Relaxed structures from a DFT study of O on P's site at the In core of the 30° Shockley partial in InP (F-43m)

They can include metastable forms and reference structures, such as a clean host or a free molecule. Learned potentials proposed many of the starting structures, and made any amorphous part.

The defect in the dipole's cell (In288OP287, charge +3), relaxed in r2SCAN:
576
Lattice="22.3452 -20.4671 0.9988 21.172 20.4671 -0.9253 0 0 16.707" pbc="T T T"
P 13.005 9.784 -0.399
In 27.539 7.237 -0.259
P 27.514 9.783 -0.259
In 15.432 10.626 -0.276
In 29.91 10.64 -0.343
P 15.461 13.197 -0.258
P 17.895 6.389 -0.222
P 25.145 6.376 -0.19
In 20.312 7.227 -0.187
P 20.284 9.782 -0.207
In 22.696 10.629 -0.203
P 22.698 13.184 -0.167
In 17.89 14.034 -0.175
In 25.104 14.036 -0.202
P 22.819 2.967 -0.096
In 17.971 3.837 -0.148
In 25.213 3.825 -0.123
P 17.957 16.598 -0.084
P 25.127 16.589 -0.12
In 20.386 17.466 -0.063
In 15.862 0.443 0.041
In 22.953 0.416 0.048
P 13.524 -0.478 0.142
P 20.55 -0.43 0.054
In 20.709 -2.982 0.179
In 13.551 -3.031 0.292
In 28.008 -3 0.256
P 30.526 -7.236 0.402
P 32.975 -3.756 0.392
In 11.178 -6.56 0.479
In 32.944 -6.357 0.495
P 11.228 -4.048 0.492
P 8.742 -7.289 0.617
In 6.346 -3.01 0.734
In 35.426 -3.042 0.823
P 6.385 -0.447 0.869
In 4.051 0.464 0.988
P 42.931 -0.439 1.097
P 35.731 -0.48 1.199
In 40.543 0.429 1.165
P 4.394 2.999 1.238
In 6.852 3.826 1.303
P 6.915 6.383 1.421
P 33.564 3.131 1.543
In 35.981 3.936 1.473
P 35.977 6.465 1.528
P 9.972 -0.637 1.63
In 33.558 0.641 1.556
In 9.355 7.193 1.62
P 11.892 2.92 1.72
In 31.168 7.236 1.666
P 31.151 9.786 1.706
In 11.791 10.65 1.672
In 28.846 3.856 1.841
P 14.244 6.381 1.77
P 28.773 6.396 1.816
P 16.651 9.789 1.825
In 26.308 10.631 1.838
In 14.304 3.823 1.85
P 21.527 6.377 1.91
In 16.668 7.227 1.857
In 23.932 7.228 1.897
P 23.904 9.78 1.883
In 19.074 10.627 1.882
P 19.091 13.188 1.915
P 26.306 13.183 1.872
In 21.508 14.04 1.932
P 19.19 2.977 1.963
P 26.464 2.971 1.952
In 21.599 3.824 1.981
P 21.562 16.599 2.021
In 23.976 17.465 1.996
P 24.2 -0.44 2.136
P 31.393 -0.439 2.115
In 12.243 0.409 2.144
In 19.354 0.428 2.146
In 26.59 0.422 2.12
P 19.474 -17.476 2.249
In 21.907 -16.618 2.224
P 16.954 -0.425 2.19
P 21.992 -14.063 2.322
In 24.416 -13.213 2.335
In 22.002 -6.388 2.343
P 21.94 -3.833 2.271
In 17.107 -2.978 2.301
In 24.352 -2.994 2.285
In 17.217 -13.168 2.382
P 24.442 -10.653 2.37
P 17.207 -10.625 2.416
In 19.62 -9.782 2.37
In 26.865 -9.813 2.42
P 19.59 -7.23 2.356
P 26.861 -7.248 2.394
In 14.756 -6.399 2.442
P 14.713 -3.846 2.406
P 29.253 -3.836 2.379
In 31.679 -3.005 2.439
In 29.283 -6.41 2.473
In 9.962 -3.101 2.474
P 31.722 -10.695 2.567
In 12.377 -9.809 2.557
P 12.359 -7.266 2.602
P 34.159 -7.233 2.612
In 7.534 -6.436 2.712
In 36.596 -6.431 2.83
P 7.56 -3.888 2.773
In 7.816 0.425 2.801
P 36.652 -3.857 2.921
In 39.097 -3.02 3.008
P 2.958 -0.441 3.096
P 39.295 -0.454 3.227
In 0.573 0.434 3.153
In 36.945 0.473 3.31
P 8.126 2.925 3.377
P 37.095 3.016 3.545
In 34.79 7.284 3.642
In 10.588 3.718 3.747
In 32.33 3.933 3.706
P 10.58 6.303 3.732
P 32.378 6.456 3.76
In 12.998 7.202 3.84
P 13.003 9.779 3.78
In 29.935 10.643 3.805
In 27.554 7.241 3.915
P 27.532 9.79 3.911
In 15.428 10.626 3.907
P 15.453 13.196 3.932
P 15.533 2.971 3.977
P 30.004 2.995 3.964
In 17.96 3.819 4.038
In 25.235 3.828 4.038
P 17.891 6.377 3.958
P 25.16 6.379 3.98
In 20.31 7.221 3.994
P 20.288 9.78 3.972
In 22.701 10.631 3.977
P 22.715 13.191 4.01
In 17.881 14.033 4.004
In 25.125 14.049 3.976
P 22.838 2.971 4.071
P 17.938 16.597 4.099
P 25.188 16.61 4.056
In 20.365 17.458 4.117
P 27.792 -0.458 4.232
P 20.596 -0.435 4.22
In 15.667 0.427 4.242
In 22.986 0.421 4.212
In 30.143 0.462 4.181
P 23.101 -17.475 4.313
In 25.534 -16.618 4.329
In 18.345 -16.6 4.375
P 25.617 -14.061 4.428
In 20.806 -13.196 4.42
P 23.213 -7.24 4.439
In 18.384 -6.387 4.447
P 18.325 -3.836 4.382
P 25.576 -3.846 4.393
In 20.727 -2.986 4.353
In 27.993 -3.014 4.442
P 13.226 -0.434 4.369
P 18.39 -14.048 4.459
In 28.046 -13.222 4.5
P 28.082 -10.658 4.521
P 20.815 -10.641 4.457
In 16.008 -9.787 4.517
In 23.233 -9.797 4.456
P 15.98 -7.241 4.513
In 25.632 -6.407 4.471
In 13.479 -2.983 4.473
P 13.606 -10.651 4.608
In 30.511 -9.822 4.637
P 30.522 -7.243 4.582
P 32.97 -3.774 4.585
In 11.116 -6.354 4.663
In 32.944 -6.373 4.68
P 11.06 -3.766 4.684
P 8.742 -7.273 4.781
In 6.434 -3.006 4.905
In 35.418 -3.021 5.006
P 6.726 -0.445 4.995
In 4.281 0.423 5.132
P 42.851 -0.446 5.277
In 40.471 0.433 5.346
P 35.697 -0.449 5.376
P 4.424 2.979 5.405
In 6.87 3.809 5.461
P 6.924 6.372 5.585
In 35.975 3.939 5.662
P 35.979 6.468 5.726
P 33.551 3.157 5.83
In 9.358 7.192 5.79
In 33.537 0.672 5.867
P 11.841 2.885 5.927
In 31.144 7.294 5.86
P 31.141 9.828 5.887
In 11.792 10.651 5.851
In 14.275 3.792 6.038
P 14.23 6.358 5.952
P 28.765 6.399 6.001
In 16.657 7.215 6.033
P 16.647 9.779 6.002
In 26.317 10.618 6.013
P 19.211 2.978 6.136
P 26.425 2.963 6.144
In 28.792 3.857 6.065
P 21.538 6.374 6.085
In 23.946 7.218 6.074
P 23.911 9.772 6.059
In 19.07 10.623 6.056
P 19.092 13.185 6.087
P 26.305 13.169 6.053
In 21.509 14.04 6.102
In 21.624 3.821 6.157
P 21.568 16.601 6.186
In 23.981 17.475 6.152
P 16.979 -0.432 6.288
P 24.176 -0.447 6.32
P 31.372 -0.449 6.304
In 19.374 0.429 6.281
In 26.561 0.414 6.302
In 21.922 -16.613 6.417
P 19.501 -17.479 6.457
P 21.994 -14.058 6.503
In 24.413 -13.203 6.515
P 24.441 -10.646 6.548
P 19.586 -7.23 6.541
In 21.999 -6.392 6.525
P 14.716 -3.85 6.532
P 21.933 -3.837 6.456
In 17.109 -2.982 6.457
In 24.343 -2.999 6.467
In 17.221 -13.168 6.563
P 17.206 -10.623 6.602
In 19.619 -9.782 6.551
In 26.865 -9.811 6.602
P 26.859 -7.248 6.572
In 14.763 -6.401 6.599
P 29.245 -3.841 6.561
In 31.67 -3.013 6.631
In 12.106 0.402 6.564
P 31.723 -10.697 6.744
In 12.381 -9.811 6.688
P 12.365 -7.269 6.689
In 29.281 -6.413 6.654
P 34.158 -7.234 6.797
In 7.537 -6.469 6.898
In 9.928 -3.102 6.914
In 36.587 -6.407 7.014
P 7.533 -3.92 6.992
P 36.629 -3.829 7.116
In 39.081 -3.011 7.191
P 2.982 -0.429 7.183
In 7.678 0.443 7.226
In 0.587 0.435 7.266
P 39.253 -0.447 7.422
In 36.886 0.466 7.556
P 8.083 2.962 7.577
P 9.931 -0.63 7.739
P 37.089 3.014 7.733
In 34.775 7.32 7.826
In 10.557 3.739 7.943
P 10.572 6.319 7.911
P 32.36 6.505 7.943
In 32.322 3.985 7.956
In 12.995 7.208 8.018
P 13.004 9.785 7.959
In 29.925 10.618 8.007
P 15.563 2.976 8.147
P 17.9 6.387 8.13
In 27.557 7.224 8.109
P 20.288 9.781 8.146
P 27.524 9.772 8.098
In 15.429 10.633 8.08
In 22.701 10.626 8.149
P 15.458 13.204 8.104
In 25.108 14.032 8.148
P 30.004 3.002 8.151
In 17.977 3.835 8.204
In 25.244 3.818 8.25
P 25.16 6.369 8.168
In 20.317 7.225 8.166
P 22.702 13.182 8.184
In 17.888 14.038 8.176
P 25.13 16.586 8.231
P 22.84 2.967 8.264
P 17.953 16.601 8.265
In 20.382 17.468 8.287
P 27.771 -0.454 8.399
P 20.557 -0.428 8.405
In 15.865 0.443 8.394
In 22.961 0.415 8.399
In 30.126 0.463 8.362
P 23.112 -17.477 8.498
In 25.546 -16.621 8.497
In 20.711 -2.98 8.532
P 13.526 -0.478 8.495
In 18.335 -16.603 8.561
P 18.391 -14.051 8.638
P 25.621 -14.064 8.597
In 20.806 -13.198 8.6
P 20.818 -10.643 8.634
In 23.234 -9.799 8.636
P 23.214 -7.243 8.617
In 18.372 -6.378 8.627
In 25.631 -6.406 8.65
P 18.304 -3.824 8.562
P 25.573 -3.847 8.57
In 13.553 -3.032 8.646
In 27.986 -3.005 8.623
In 28.053 -13.234 8.669
P 28.084 -10.666 8.697
In 15.996 -9.772 8.695
P 15.962 -7.223 8.695
P 13.582 -10.605 8.788
In 30.511 -9.824 8.815
P 30.522 -7.245 8.761
In 11.18 -6.563 8.83
P 11.23 -4.05 8.845
P 32.969 -3.77 8.767
In 32.941 -6.363 8.861
P 8.749 -7.307 8.968
In 6.349 -3.015 9.084
In 35.401 -2.941 9.202
P 6.387 -0.451 9.219
In 4.054 0.463 9.338
P 42.916 -0.435 9.436
In 40.524 0.431 9.495
P 35.572 -0.381 9.601
P 4.397 2.998 9.593
In 6.854 3.827 9.657
In 35.946 3.933 9.835
P 6.916 6.384 9.776
P 35.98 6.468 9.891
P 9.973 -0.638 9.983
P 33.526 3.219 10.04
In 9.356 7.195 9.976
In 11.792 10.658 10.03
P 11.893 2.92 10.072
P 14.245 6.38 10.122
In 31.161 7.264 10.079
P 31.148 9.808 10.092
In 14.305 3.822 10.202
P 28.778 6.387 10.198
In 16.669 7.226 10.207
P 16.654 9.787 10.175
P 23.908 9.778 10.236
In 19.075 10.629 10.231
In 26.312 10.629 10.19
P 26.308 13.182 10.223
P 19.195 2.976 10.316
P 26.48 2.969 10.349
In 21.605 3.822 10.334
In 28.874 3.841 10.294
P 21.531 6.376 10.263
In 23.938 7.225 10.251
P 19.093 13.189 10.264
In 21.509 14.041 10.28
In 23.977 17.466 10.344
P 21.563 16.601 10.368
P 16.959 -0.424 10.544
P 24.191 -0.441 10.496
P 31.293 -0.447 10.45
In 12.244 0.409 10.497
In 19.36 0.428 10.499
In 26.581 0.417 10.485
In 21.906 -16.62 10.6
P 21.936 -3.834 10.627
In 24.346 -2.995 10.643
In 33.494 0.765 10.607
P 19.477 -17.48 10.652
P 21.992 -14.064 10.682
In 17.215 -13.165 10.733
In 24.415 -13.215 10.692
P 24.439 -10.656 10.727
In 19.62 -9.781 10.724
P 26.855 -7.253 10.749
P 19.589 -7.23 10.711
In 22.001 -6.389 10.698
P 29.234 -3.844 10.738
In 17.109 -2.976 10.656
P 17.208 -10.621 10.769
In 26.862 -9.816 10.776
In 14.758 -6.395 10.797
In 29.275 -6.411 10.829
P 14.714 -3.842 10.761
In 9.963 -3.102 10.827
In 31.648 -2.976 10.788
P 31.724 -10.692 10.925
In 12.378 -9.801 10.909
P 12.361 -7.26 10.957
P 34.161 -7.225 10.975
In 7.537 -6.441 11.059
P 7.561 -3.891 11.123
In 36.591 -6.395 11.182
In 7.817 0.425 11.152
P 36.642 -3.819 11.275
In 39.098 -3.013 11.358
P 2.958 -0.441 11.442
In 0.572 0.434 11.492
P 39.332 -0.456 11.572
In 36.957 0.386 11.677
P 8.129 2.924 11.729
P 36.999 2.965 11.93
In 34.784 7.309 11.99
In 10.59 3.718 12.1
P 10.582 6.304 12.086
P 13.006 9.78 12.134
P 32.385 6.473 12.185
In 12.999 7.203 12.193
In 29.925 10.665 12.174
P 15.531 2.971 12.328
In 32.454 3.949 12.261
P 17.89 6.376 12.308
P 25.156 6.38 12.34
In 20.308 7.223 12.343
In 27.55 7.248 12.279
P 20.287 9.781 12.322
P 27.528 9.796 12.271
In 15.43 10.628 12.253
In 22.7 10.634 12.326
P 15.457 13.198 12.27
In 25.124 14.052 12.325
P 22.831 2.97 12.432
P 30.11 2.965 12.397
In 17.958 3.819 12.387
In 25.225 3.828 12.407
P 22.715 13.193 12.361
In 17.885 14.033 12.354
P 17.945 16.595 12.445
P 25.187 16.613 12.407
In 20.369 17.458 12.466
P 27.769 -0.453 12.606
P 20.596 -0.435 12.578
In 15.667 0.427 12.594
In 22.987 0.42 12.574
In 30.148 0.392 12.587
P 23.111 -17.477 12.676
In 25.541 -16.616 12.686
P 18.325 -3.836 12.738
P 25.573 -3.848 12.75
In 20.726 -2.987 12.71
P 13.227 -0.432 12.722
In 18.262 -16.617 12.754
P 18.373 -14.064 12.811
P 25.621 -14.059 12.784
In 20.793 -13.207 12.775
P 20.808 -10.65 12.811
In 23.227 -9.802 12.811
P 23.21 -7.244 12.794
In 18.385 -6.388 12.803
In 25.629 -6.407 12.827
In 13.479 -2.981 12.827
In 27.987 -3.003 12.803
In 28.049 -13.216 12.856
P 28.087 -10.651 12.875
In 16.012 -9.784 12.87
P 15.981 -7.239 12.869
P 30.531 -7.228 12.934
P 32.98 -3.733 12.925
P 13.607 -10.634 12.965
In 30.515 -9.809 12.992
In 11.115 -6.348 13.017
In 32.946 -6.332 13.033
P 11.06 -3.762 13.038
P 8.737 -7.256 13.142
In 6.433 -3.004 13.255
P 6.724 -0.444 13.346
In 35.423 -2.939 13.363
In 4.278 0.423 13.483
In 33.572 0.937 13.465
P 42.876 -0.448 13.626
In 40.501 0.429 13.687
P 35.744 -0.395 13.8
P 4.431 2.978 13.759
In 6.876 3.81 13.814
P 6.927 6.373 13.938
In 35.756 3.878 14.003
O 33.577 3.245 14.142
P 35.923 6.412 14.071
In 9.36 7.195 14.143
In 31.132 7.325 14.238
In 11.793 10.658 14.201
P 11.841 2.886 14.28
P 14.231 6.357 14.304
P 31.134 9.851 14.257
In 14.275 3.792 14.391
In 28.802 3.85 14.41
P 21.529 6.377 14.438
P 28.763 6.4 14.36
In 16.657 7.215 14.383
In 23.934 7.226 14.425
P 16.648 9.779 14.35
P 23.903 9.778 14.412
In 19.07 10.624 14.408
In 26.306 10.628 14.366
P 19.093 13.186 14.44
P 26.299 13.178 14.407
P 19.198 2.977 14.489
P 26.43 2.966 14.505
In 21.606 3.824 14.507
In 21.509 14.041 14.455
P 21.568 16.602 14.539
In 23.981 17.475 14.505
P 16.976 -0.433 14.642
In 19.37 0.428 14.636
P 24.176 -0.447 14.687
P 31.583 -0.281 14.662
In 26.561 0.416 14.672
P 19.487 -17.482 14.802
In 21.911 -16.611 14.767
P 21.932 -3.842 14.813
In 17.107 -2.983 14.812
In 24.342 -3.001 14.822
P 21.994 -14.057 14.855
In 17.186 -13.214 14.91
In 24.415 -13.198 14.868
P 24.448 -10.639 14.901
In 19.602 -9.802 14.904
P 19.579 -7.246 14.895
P 26.88 -7.227 14.925
In 21.993 -6.399 14.879
P 14.714 -3.85 14.887
P 29.298 -3.786 14.905
In 12.105 0.403 14.918
P 17.187 -10.659 14.954
In 12.378 -9.802 15.043
In 26.873 -9.795 14.954
P 12.363 -7.263 15.045
In 14.763 -6.4 14.954
In 29.304 -6.369 15.001
In 31.719 -2.867 14.954
P 31.726 -10.693 15.096
P 34.162 -7.226 15.141
In 7.529 -6.454 15.255
P 7.529 -3.908 15.347
In 9.927 -3.099 15.268
In 36.597 -6.415 15.351
P 36.652 -3.842 15.435
In 39.1 -3.013 15.541
P 2.985 -0.429 15.539
In 0.591 0.434 15.624
In 7.675 0.442 15.58
P 39.336 -0.455 15.783
In 36.98 0.44 15.855
P 8.084 2.961 15.931
P 37.003 2.996 16.033
In 32.474 3.879 16.034
P 9.93 -0.627 16.093
P 32.398 6.414 16.243
In 34.775 7.327 16.168
In 10.558 3.738 16.297
P 10.572 6.318 16.264
P 30.101 3.008 16.448
In 12.995 7.207 16.369
P 15.559 2.976 16.502
In 30.176 0.466 16.66
P 23.116 -17.477 16.84
In 25.549 -16.619 16.845
P 27.818 -0.443 16.759
In 18.277 -16.608 16.877
P 25.623 -14.062 16.948
In 20.797 -13.203 16.949
P 18.302 -3.829 16.915
P 25.591 -3.839 16.921
P 18.377 -14.06 16.987
In 28.055 -13.23 17.021
P 28.087 -10.661 17.048
P 20.814 -10.648 16.987
In 15.996 -9.78 17.046
In 23.232 -9.799 16.987
P 15.961 -7.23 17.047
P 23.22 -7.241 16.969
In 18.37 -6.383 16.98
In 25.638 -6.4 16.999
P 13.579 -10.605 17.139
In 30.513 -9.818 17.164
